Simulation summary

Formula  Symmetry  System  Functional  Remark  Result
W(NtBu)2(NMe2)2 adsorbed on bare MgO(100)  -  coverage 0.57 per nm², intact  ωB97M-V//r2SCAN+rVV10  not checked against measurements  adsorption energy (negative if bound) -1.93 eV
aqueous conversion of [Zr(C2H4NO2)(C2H5NO2)(OH)(H2O)3]²⁺ (pentagonal bipyramidal, singlet, ligand bound by 1 amine N and 2 carboxyl O, protonated at amine N) to [Zr(C2H5NO2)2(OH)2(H2O)3]²⁺ (pentagonal bipyramidal, singlet, ligand bound by 2 carboxyl O, protonated at amine N ×2)  -  balanced by liquid water; ligand, in any protonation state: glycinate  LC-ωPBE-D3(BJ)/SMD//B3LYP-D4 with no outer waters  not checked against measurements  standard Gibbs free energy change at 25 °C 33.8 kJ/mol
Ru substituting for Co at the Σ9 (221)[1-10] symmetric tilt grain boundary of fluorite CoSi$_2$  -  0.79 solute atoms/nm²  r2SCAN + Landauer transport  this method missed its lab check on pure metals' clean boundaries; may not be converged  added area-specific resistance vs. the undoped boundary -0.1 fΩ m²; resistance-area product 1.88 fΩ m²; mean electron reflection probability 60.4 %; Landauer conductance divided by cross-sectional area 0.3218 ×10¹⁵ S/m²
A-La$_2$O$_3$  -  copper incorporated on the lanthanum sublattice (Cu$_\text{La}$), charge +2, spin 1, about C1 symmetry, nucleus: Cu with 4 O at 1.84 to 1.88 Å and 2 La at 3.21 to 3.22 Å, part of the defect, 3.66 Å from the atom with the most spin  HSE06  transition-metal guests' couplings missed their lab check; a lower, rearranged state exists  ⁶³Cu A-tensor eigenvalue with the smallest absolute value 0.90 MHz; ⁶³Cu hyperfine A-tensor eigenvalue with the second-largest absolute value -1.17 MHz; principal value of A(⁶³Cu) with the largest magnitude -1.66 MHz; core-polarization contribution to the isotropic hyperfine coupling constant of ⁶³Cu 0.15 MHz
the reaction Cu(CH3C(O)CHC(CH2)O)(acac)* → Cu(acac)* + CH3C(O)CHC(CH2)O* on Al/Cu-terminated θ-CuAl2(101)  -  acac: acetylacetonate  harmonic transition-state theory on RPBE//rev-vdW-DF2  the saddle has no imaginary mode on a rigid slab; further bonds break past the saddle  log10 of the forward rate constant in s⁻¹ at 200 °C 12.1; log10 of the forward rate constant in s⁻¹ at 300 °C 12.2; log10 of the forward rate constant in s⁻¹ at 400 °C 12.2; log10 of the reverse rate constant in s⁻¹ at 300 °C, per site at unit coverages 5.6
aminated m-HfO$_2$(001) bearing 3.8 μ-NH$_2$ and 3.8 μ-OH per nm²  -  recoil ejection of O from the surface, outward normal impulse on the oxygen atom, bound to the surface via 2 hafnium neighbors and recessed 1.25 Å from the highest atom, 1.06 nm² simulation cell at 0 K  r2SCAN molecular dynamics  not checked against measurements  outward kinetic energy of escaped oxygen (estimated, 11.03 eV recoil) 0.21 eV; outward kinetic energy of escaped oxygen (estimated, 11.77 eV recoil) 0.94 eV; outward kinetic energy of escaped oxygen (estimated, 13.8 eV recoil) 2.82 eV
conversion of adsorbed Ir(acac)3 into adsorbed Ir(CH$_3$C(O)CC(CH$_3$)O)(acac)2 plus adsorbed H on Ir(111) covered beforehand with 3.7 CO per nm²  -  1.61 nm² cell, acac: acetylacetonate  RPBE//rev-vdW-DF2  the reactant is unbound in this method, so this means little  energy barrier for the surface reaction from the adsorbed initial state 0.64 eV
a-InGaZnO (In:Ga:Zn = 10:1:1)  -  O atom (bonded to 1 In, 1 Ga and 1 Zn; 3.42 Å from the defect) at interstitial H (charge -1; as H on metal; nearest metals In at 1.8 Å, Zn at 2.2 Å, In at 2.8 Å, In at 3.2 Å and In at 3.2 Å)  r²SCAN  not checked against measurements; a learned potential made the glass; usually not the lowest form at this charge; includes a lasting rearrangement of the glass; without the cell's charged background, about 0.2 eV higher per unit of positive charge; with the core hole its sign may differ  initial-state O 1s core-level shift (CLS) from the mean O binding energy in the defect-free film -0.60 eV; ΔE$_B$(O 1s, initial state) with respect to the same site in the defect-free cell 0.05 eV
gas-phase protonolysis Rh(hfac)(CO)$_2$ + HI → RhI(CO)$_2$ + Hhfac  -  Hhfac: hexafluoroacetylacetone (enol), hfac: hexafluoroacetylacetonate  ωB97X-D3(BJ)  -  r_Rh–I (new bond in product 1) 2.53 Å; Mayer bond order (MBO) of the newly formed Rh–I bond in the first product 0.92; net atomic charge of Rh in the first product by Hirshfeld partitioning 0.21 e; distance between the newly bonded H and O atoms in the second product 0.99 Å; H-O Mayer BO (bond formed, product 2) 0.88
(0001)-oriented α-Al$_2$O$_3$ with a hydroxylated surface (15.3 bridging OH sites/nm²)  -  band of the bend of OH bonded to two Al and Ru (the higher in wavenumber of 2 such; one mode per cell) at the reacting site after the step Ru(chd)(CO)3 → Ru(chd)(CO)2* + CO (chd = 1,3-cyclohexadiene), in-plane cell area of 1.4 nm²  rev-vdW-DF2  not checked against measurements; the product may have lower forms  infrared intensity I$_⊥$ (per cell, field perpendicular to the surface plane) 31 km/mol
near-interface K interstitial in Si$_4$O$_5$N$_2$/Si(001)  -  0.3 Å into the Si from interface 2, bonded to 1 H + 2 N + 6 O at charge +1, bonded to 1 H + 2 N + 2 O + 2 Si at charge -1  HSE06  one site in one model; includes a wider rearrangement of the stack; its depth differs with its charge; this method missed its lab check  effective U for charge state 0 -2.11 eV
amorphous Ga2O3  -  O atom (neighbours Ga at 1.90 Å (which has 4 O), Ga at 1.93 Å (4 O), Ga at 1.96 Å (5 O); 2.3 Å from the defect) at an O vacancy holding one H (charge +1; as H on metal; the missing O was bonded to 3 Ga; nearest metals Ga at 1.9 Å, Ga at 1.9 Å, Ga at 2.2 Å, Ga at 3.2 Å and Ga at 3.4 Å)  r²SCAN  not checked against measurements; a learned potential made the glass; without the cell's charged background, about 0.2 eV higher per unit of positive charge; with the core hole its sign may differ  initial-state O 1s core-level shift (CLS) from the mean O binding energy in the defect-free film 0.62 eV; ΔE$_B$(O 1s, initial state) with respect to the same site in the defect-free cell 0.96 eV
fivefold site of GaF$_3$(01-12)  -  ligand transfer F* + HI → I* + HF, which hands I to a top Ga atom (originally bonded to 5 F), surface area of 2.01 nm² per cell  ωB97M-V//r2SCAN+rVV10  not checked against measurements  initial-state adsorption energy E$_{ads}$ (negative values indicate binding) -0.90 eV; reaction energy from the separated reactants to the adsorbed products, before desorption -0.19 eV; reaction energy from the separated reactants to the separated products, in the surface's lowest form found -0.36 eV
a-InGaZnO (In:Ga:Zn = 4:2:3)  -  In atom (with a share of the trapped electrons; neighbours O at 2.05, 2.16, 2.20, 2.31 and 2.42 Å; nearest metal Zn at 2.98 Å; 2.14 Å from the defect) at an O vacancy with one H 3.4 Å away (charge -1; as H on metal; the missing O was bonded to 1 In, 1 Ga and 2 Zn; the metals nearest to the vacant site are In at 1.4 Å, In at 2.1 Å, In at 2.1 Å, Zn at 3.0 Å and Ga at 3.4 Å)  r2SCAN ΔSCF  not checked against measurements; a learned potential made the glass; metals trap two of the electrons, and in HSE06 such forms are almost never as stable as charge +1; without the cell's charged background, about 0.2 eV higher per unit of positive charge  In 3d core-level shift (CLS) from the mean In binding energy in the pristine film -0.49 eV
fluorinated rutile GeO2(110), with 5.6 terminal F and 5.6 bridging F per nm²  -  recoil ejection of Ge from the surface, Ge launched straight out along the surface normal, 4×Ge-O + 2×Ge-F bonds, 1.96 Å under the highest atom, A = 1.07 nm², T = 0 K  r²SCAN  not checked against measurements  ΔE for removal of neutral Ge to infinity (all atoms frozen) 16.18 eV
gas-phase ion-pair formation e⁻ + Mo(NtBu)Me → MoMe⁻ + NtBu⁺ (rearranged) + e⁻  -  -  CCSD(T)//ωB97X-D3(BJ)  not checked against measurements; some of this molecule's thresholds have a large triples correction  thermochemical reaction threshold ΔE(0 K) 9.99 eV
hydroxylated (101) face of α-cristobalite SiO$_2$ with 4.9 OH nm⁻² present as single silanols  -  band of the C-H stretch of CH3 bonded to N (the higher in wavenumber of 2 such; one mode per cell) at the reacting site after the step Zr-O-H* + Hf(NMe2)4 → Zr-O-Hf(NMe2)3* + HNMe2 (earlier: ZrCl4 binds at O-H and loses Cl as HCl, then H2O replaces the grafted group's Cl with OH, releasing HCl (three times)), in-plane cell area of 1.6 nm²  r2SCAN+rVV10  not checked against measurements; the product may have lower forms  infrared intensity I$_⊥$ (per cell, field perpendicular to the surface plane) 21 km/mol
ZrC  No. 225  dissolved In, element-rich limits at μ$_i$ = μ$_i$(pure element) or where a vacancy formation energy reaches zero, other compounds neglected  optB86b-vdW on r2SCAN geometries  not checked against measurements  equilibrium activation energy for diffusion by the interstitial mechanism, relative to its most stable site (Zr-rich limit) 7.33 eV; equilibrium activation energy for diffusion by the interstitial mechanism, relative to its most stable site (C-rich limit) 7.60 eV
the first transition state in the aqueous cleavage of the In-As bond of In(OH)2(H2O)-AsH2 (a cluster model of InAs) by HF  -  1 further explicit water, etchant at 1 mol/L, a path on which the metal first binds the new group; at this point: In-F forms and H transfer  B3LYP-D4/C-PCM  -  length of the In–As bond to the leaving group 2.577 Å; abs(ν$_{imag}$) 109 cm-1; internuclear distance of the nascent In–F bond 2.834 Å; angle between the incoming and leaving groups at the reaction center 93 °
Ba-substituted perovskite SrTiO$_3$ (4 Ba on Sr sites per 8 formula units)  -  one quasi-random cell, (111) film at 0% biaxial strain, space group Cc, pseudocubic axes a ≤ b ≤ c  PBEsol  not checked against measurements; for one orientation of the dopants  a 3.937 Å; b 3.942 Å; unit cell parameter c 3.942 Å; V per formula unit 61.18 Å3; average bond angle at the anions bridging octahedra 173.9 °
a-InZnO (In:Zn = 1:2)  -  O atom (bonded to 4 Zn; 3.10 Å from the defect) at an O vacancy (charge 0; the missing O was bonded to 4 Zn; nearest metals Zn at 1.4 Å, Zn at 1.6 Å, Zn at 1.7 Å, Zn at 2.3 Å and Zn at 3.1 Å)  r²SCAN  such values missed their lab check; a learned potential made the glass  oxygen-17 quadrupolar coupling C_Q -1.57 MHz; EFG asymmetry parameter η 0.27
Co(0001) (clean surface)  -  C atom (bonded to H and 2 C, and to Co of the surface; one of 4 alike) of intact adsorbed CoCp2, θ = 1.19 nm⁻²  r2SCAN ΔSCF on r2SCAN+rVV10 geometries  not checked against measurements; partly dissociated, with a bond stretched by over 18%; at best metastable, as a reacted form is lower  work-function-corrected C 1s binding energy shift vs. C with 4 bonded H neighbours in CH$_4$ vapour (Φ of the adsorbate-free surface added) -1.99 eV; initial-state C 1s binding energy shift (vs. C bound to 4 H in gaseous CH$_4$, work function of the adsorbate-free surface added) 2.25 eV; final-state (FS) term of the C 1s CLS (ref. C bound to 4 H in CH$_4$ gas, adsorbate-free surface WF added) -4.24 eV
CuAu-I ordered InGaAs$_2$  -  vacancy–sulfur defect pair (Va$_\text{Ga}$–S$_\text{As}$), ordered phase of the alloy, minimum-energy defect configuration at each q  HSEsol  not checked against measurements  relaxation volume (charge state -1, electron reservoir at the VBM) -17.0 Å3; relaxation volume at charge -1, Fermi level at the bottom of the conduction band -32.3 Å3; strain derivative of the defect formation energy, dE_f/dε, for biaxial tension in the (001) plane, q = -1, E$_F$ at the VBM 58 meV/%; min ∂E$_{form}$/∂ε for uniaxial stress along tetragonal [100], tension positive, minimum taken over orientations, charge state q = -1, ε$_F$ = VBM 22 meV/%; upper limit over orientations of the formation energy vs. tensile strain slope, [100] uniaxial stress in the tetragonal setting, charge -1, Fermi energy at the valence band edge 35 meV/%
Si(111), with one OH on each top Si atom  -  ordered monolayer of the aminosilane C22H49NSi (O-H* + R-SiMe2(NMe2) → O-SiMe2R* + HNMe2, R = octadecyl), 2.23 molecules/nm², 2 per cell  optB88-vdW on rev-vdW-DF2 geometries  not checked against measurements  grafting energy per molecule from the vapour onto the ungrafted surface (favourable when negative) -2.74 eV
monoclinic ZrO$_2$  -  titanium–silicon defect pair (Ti$_\text{Zr}$–Si$_\text{Zr}$), charge +1, spin 1/2, about C1 symmetry, nucleus: O with 3 Zr at 2.12 to 2.24 Å and 1 O at 2.14 Å, with the most spin  HSE06  a lower, rearranged state exists  ¹⁷O isotropic hyperfine coupling constant -80.8 MHz; A$_{dip}$(¹⁷O) (A∥ = A$_{iso}$ + 2A_dip) -89.4 MHz; ¹⁷O quadrupolar coupling constant C$_Q$ -8.27 MHz; EFG asymmetry parameter η 0.06; Voronoi spin population of the atom 0.558 electrons; s-projected spin magnetization within the atom's PAW sphere 0.014 electrons
interstitial Ru in amorphous TiSi$_2$O$_6$  -  q = +2, cell-to-cell mean  r²SCAN  not checked against measurements; a learned potential made the glass  effective migration barrier over 10 Å, measured from the lowest site 2.10 eV
gaseous PbI2  -  name: lead diiodide  binary-encounter-Bethe (BEB) theory on G0W0 levels//ωB97X-D3(BJ)  this method missed its lab check; too low, as an outer core shell is left out  maximum total electron ionization cross section σ$_{max}$ 16.6 Å²
a-InGaO (In:Ga = 2:1)  -  Ga atom (bonded to 5 O; 3.38 Å from the defect) at an O vacancy holding one H (charge +1; as H on metal; the missing O was bonded to 2 In and 2 Ga; nearest metals Ga at 1.8 Å, Ga at 2.6 Å, In at 2.7 Å, Ga at 3.5 Å and Ga at 3.5 Å)  HSE06 on r2SCAN geometries  such values missed their lab check; a learned potential made the glass; includes a lasting rearrangement of the glass  ⁷¹Ga quadrupolar coupling constant C_Q -15.8 MHz
MoC  No. 187  platinum incorporated on the carbon sublattice (Pt$_\text{C}$), element-rich limits at μ$_i$ = μ$_i$(pure element) or where a vacancy formation energy reaches zero, other compounds neglected  PBEsol on r2SCAN geometries  not checked against measurements  dissolution energy of Pt from bulk Pt (Mo-rich) 6.64 eV; dissolution energy of Pt from bulk Pt (C-rich) 7.09 eV
Al2O3 on 4H-SiC(0001)  -  O atom (bonded to 4 Al at 1.77 to 2.14 Å; 2.0 Å from the defect's centre; 2.6 Å into the amorphous Al2O3 from the interface at the C face (000-1) of 4H-SiC) at an O vacancy (charge 0; 2.1 Å into the amorphous Al2O3 from the interface at the C face (000-1) of 4H-SiC) in a stack  HSE06 ΔSCF  atoms' shifts narrowly missed their lab check; one small model of the interface  O 1s core-electron binding energy shift (ΔCEBE), zeroed at the interior average of the amorphous Al$_2$O$_3$ film without the defect 0.01 eV
one sodium atom adsorbed on a 1T-phase PtS$_2$ monolayer  -  -  PBEsol  the same calculation in r2SCAN+rVV10 missed its lab check on metal adatoms  adatom binding energy relative to the free atom (negative = bound) -1.798 eV
Ga_Mo in free-standing monolayer 2H-MoTe$_2$  -  -  dielectric-dependent range-separated hybrid r2SCAN  such values missed their lab check  (+/0) thermodynamic transition level above the valence band edge 0.36 eV; (+/0) thermodynamic transition level below the conduction band edge 1.55 eV; Fermi-level position of the +1/0 charge-state transition, with the vacuum level as zero -5.04 eV; (0/-) thermodynamic transition level above the valence band edge 1.05 eV; (0/-) thermodynamic transition level below the conduction band edge 0.85 eV; Fermi-level position of the 0/-1 charge-state transition, with the vacuum level as zero -4.35 eV